Hf2Ni2InBi (I-42d)
functional: r2SCAN shifted to the HSE06 gap+SOC
theoretical E_onset − Eg: 0.47 eV
photon energy hν at the 10 per micron onset of direct absorption: 1.23 eV
direct optical absorption coefficient α at λ = 589 nm: 46 per μm
limiting efficiency of a 0.5-micrometre-thick solar cell based on the direct absorption spectrum: 4.2 %

Tl₆I₅Br (C2/m)
functional: r2SCAN+rVV10
electron effective mass me* at 18° from the (001) normal: 0.33 m_0
electron effective mass perpendicular to that direction: 0.32 m_0

Na8AmSi6O18 (R-3m)
functional: r²SCAN
NN Si–O separation: 1.58 Å
NN Am–O separation: 2.21 Å
NN Na–O separation: 2.31 Å

Ga₂Ba₂O₅ (Imma)
functional: r²SCAN
conduction-band effective mass: 0.25 m_0

Rh₄Sr₂Sb₃As (P4̄m2)
functional: r²SCAN
product of resistivity and electron mean free path along the least favourable axis: 65.5 ×10⁻¹⁶ Ω m²

InRuTi₂ (P4/mmm)
functional: r²SCAN
theoretical energy gap: 0.00 eV

Pd₂RhRu (R3m)
functional: r²SCAN
N_4d(EF) of Ru in states/(eV·Ru atom): 1.77
N_4d(EF) of Rh in states/(eV·Rh atom): 1.59
N_4d(EF) of Pd in states/(eV·Pd atom): 1.04

Mo₂Nb₂Hf (Cmcm)
functional: r²SCAN
electronic density of states at the Fermi level N(EF): 1.08 per eV per atom

HfPtZn2 (F-43m)
functional: r²SCAN
L*: 73
a* (CIELAB colour): 9
b* value: 6
chroma C*: 10

URbOCl₄ (C2/m)
functional: r2SCAN+rVV10
me*[010]: 17 m_0
effective electron mass at 9° to the a* axis: 25 m_0
electron m* at 9° relative to the c axis: 42 m_0

NpCe₃K₃S₈ (R3̄m)
functional: r2SCAN+rVV10
energy offset ΔE to the next same-spin valence band: 0.00 eV
energy separation between the spin-up and spin-down valence-band maxima: 2.07 eV

BiSn₃Pd₄Sr₂ (P4̄m2)
functional: r²SCAN
L*: 81
a* (CIELAB colour): 1
b* value: 23
chroma C*: 23